DFT results

C40 VSi2 [P6222, #180] was studied in SevenNet-l3i5 (machine-learned potential), where its relative total energy (P6422 phase taken as zero) equals -3.16 meV/atom.